Computed values

According to r2SCAN, a neutral Nb vacancy in Nb5Ga3 (space group I4/mcm) (site 4b at 0 0.5 0.25, Nb-rich) has an E_form of 2.55 eV.
At the r²SCAN+rVV10 level, a neutral vacant Te site (Va_Te) in Sr2YGaTe5 (space group Cmc2_1, orthorhombic) (lattice site 4a (0 0.5 0.92), μ_Te at the Te-rich limit) shows an E_form of 1.86 eV.
According to r2SCAN, a neutral vacant Sn site (Va_Sn) in SrCaSn2O6 (space group Pmn2_1, orthorhombic) (Sn-rich growth conditions) has an E_form of 10.51 eV.
According to r2SCAN, a neutral vacant Ge site (Va_Ge) in PrFeGe3 (space group I4mm, tetragonal) (lattice site 2a (0 0 0.56), μ_Ge at the Ge-rich limit) has an E_form of 1.40 eV.
According to r2SCAN, a neutral vacant La site (Va_La) in LaPd (space group Cmcm, orthorhombic) (La-rich growth conditions) has an E_form of 2.71 eV.
According to r2SCAN, a neutral vacant vanadium site (Va_V) in Ti3VN4 (space group Pm-3m, cubic) (V-rich growth conditions) has an E_form of 1.82 eV.
According to r2SCAN, a neutral vacant La site (Va_La) in La3AlTiS7 (space group P6_3, hexagonal) (La-rich growth conditions) has an E_form of 4.90 eV.
According to r2SCAN, a neutral vacant O site (Va_O) in Ca2Bi2O5 (space group P2_1/c, monoclinic) (Wyckoff position 4e at (0.31, 0.68, 0.94), O-rich limit) has an E_form of 3.52 eV.
At the r²SCAN+rVV10 level, a neutral vacant S site (Va_S) in Nb2PS10 (space group P2_12_12, orthorhombic) (4c site (0.2, 0.39, 0.42), under S-rich conditions) shows an E_form of 0.81 eV.
According to r²SCAN+rVV10, a neutral vacant Te site (Va_Te) in Hg5TeS4 (space group P3m1, trigonal) (lattice site 1a (0 0 0.66), μ_Te at the Te-rich limit) has an E_form of 0.63 eV.
At the r2SCAN level, a neutral vacant O site (Va_O) in Zn3Sb4O6F6 (space group I-43m, cubic) (O-rich growth conditions) shows an E_form of 3.56 eV.
At the r2SCAN level, a neutral vacant Y site (Va_Y) in Y4RhAl (space group F-43m, cubic) (Wyckoff position 24f (0.31, 0, 0), in the Y-rich limit) shows an E_form of 1.82 eV.
At the r2SCAN level, a neutral vacant Ca site (Va_Ca) in Ba3CaRu2O9 (space group P-3m1, trigonal) (Ca-rich growth conditions) shows an E_form of 7.78 eV.
According to r2SCAN, a neutral vacant O site (Va_O) in Mg7Al22O40 (space group Cm, monoclinic) (lattice site 2a (0.49 0 0.43), μ_O at the O-rich limit) has an E_form of 6.54 eV.
According to r2SCAN, a neutral O vacancy in LaY7O12 (space group C2/c) (site 8f at 0.13 0.36 0.03, O-rich) has an E_form of 6.93 eV.
According to r²SCAN+U, a neutral Nb vacancy in NbV3O8 (space group Cm) (Nb-rich) has an E_form of 6.71 eV.
According to r2SCAN, a neutral vacant Pt site (Va_Pt) in LaPt2Si2 (space group P4/nmm, tetragonal) (lattice site 2a (0.75 0.25 0), μ_Pt at the Pt-rich limit) has an E_form of 1.88 eV.
At the r²SCAN+rVV10 level, a neutral vacant As site (Va_As) in In7AlAs8 (space group F-43m, cubic) (Wyckoff position 16e at (0.88, 0.88, 0.88), As-rich limit) shows an E_form of 2.68 eV.
According to r2SCAN, a neutral Sn vacancy in TbSnGe (space group Cmcm) (Sn-rich) has an E_form of 1.00 eV.
According to r2SCAN, a neutral vacant N site (Va_N) in ZnCN2 (space group I-42d, tetragonal) (N-rich growth conditions) has an E_form of 3.17 eV.
According to r2SCAN, a neutral Ru vacancy in RuIn3 (space group P42/mnm) (Ru-rich) has an E_form of 2.14 eV.
According to r2SCAN, a neutral Ir vacancy in NbIr (space group P4/mmm) (Ir-rich) has an E_form of 3.13 eV.
According to r2SCAN, a neutral O vacancy in monticellite (CaMgSiO4) (space group Pnma) (site 4c at 0.42 0.25 0.25, O-rich) has an E_form of 6.24 eV.
According to r2SCAN, a neutral vacant Ga site (Va_Ga) in YRuGa3 (space group Pm-3m, cubic) (Ga-rich growth, Wyckoff site 1b at x = 0.5, y = 0.5, z = 0.5) has an E_form of 1.35 eV.